## LiYAu2 [Fm-3m, no. 225]
DFT (r2SCAN) results
α_sol (flat surface): 29 %
−ε′/ε″ (633 nm): 0.40
R(633 nm): 52 %
T_vis (daylight, 10 nm thick film): 43 %